Simulation summary

Calculations on Ca2Sb [I4/mmm] with r2SCAN+rVV10 yield an elongation of the Wulff shape of 1, a Wulff shape flatness of 1.05, a proportion of the equilibrium particle surface occupied by the dominant facet type of 29 %, an area-averaged γ of the equilibrium crystal shape (ECS) of 0.72 J/m2, an E_f of a 5 nm nanoparticle of -0.885 eV atom⁻¹ and a sphericity of the Wulff shape of 0.93.

With r2SCAN, we obtain for powellite (calcium molybdate) a volumetric mass density of 4.27 g/cc, a ΔE vs. competing phases of -186 meV/atom and an atomisation energy per atom of 5.93 eV atom⁻¹. In experiments on CaMoO4 (I41/a), the density is 4.35 g/cm³.

Calculations on tetragonal ScTaC2 [#141] with r2SCAN yield a volumetric mass density of 8.95 g/cc, a ΔE vs. competing phases of 19 meV/atom, an atomisation energy per atom of 7.59 eV atom⁻¹ and an electronic density of states at the Fermi level N(EF) of 0.12 per eV per atom.

Calculations on the (101) surface of Nb2WO8 [Pmmn] with r2SCAN+rVV10 yield a surface energy per unit area of 0.9 J/m2.